First-principles data

With VASP (RPBE), we obtain for Pt₃In on Ru(0001) at a strain of −1%, a temperature of 160 °C and a pressure of 10000 Pa an energy change of the most favourable swap with the second atomic layer of 1.17 eV, an E_act for O + H of 0.80 eV, a barrier for the reaction of OH with atomic hydrogen of 0.63 eV and a cleaning time (log10 of the value in seconds) of 1.43.

With RPBE, we obtain for Ir₃Ru on Ru(0001) at a strain of −1.2%, a temperature of 85 °C and a pressure of 10000 Pa an energy change of the most favourable swap with the second atomic layer of 0.27 eV and an E_act for O + H of 1.08 eV.

Calculations on Rh₃Au on Re/Ir(111) at 110 °C and −1.5% strain with VASP (RPBE) yield an energy change of the most favourable swap with the second atomic layer of 0.76 eV, an adsorbate–substrate stretch frequency of on-top CO of 431 cm-1 and a C–O stretching frequency of atop CO of 2027 cm-1.

Calculations on Cu supported on Ir-covered Pd(111) at 190°C under an external strain of −2% with VASP (RPBE) yield an energy change of the most favourable swap with the second atomic layer of 0.05 eV, an E_ads(CO) of -0.710 eV, an adsorbate–substrate stretch frequency of on-top CO of 408 cm-1 and a C–O stretching frequency of atop CO of 2045 cm-1.